First-principles data

Compound; System; Method; Remark; Impurity segregation energy at its preferred segregation site, relative to its preferred site in bulk molybdenum (negative if bound) [eV]
Si at the Σ13(431)[1̄11] symmetric tilt GB in bcc Mo; with 0.99 solute atoms per square nanometre; RPBE; the same calculation in r2SCAN missed its lab check; -0.70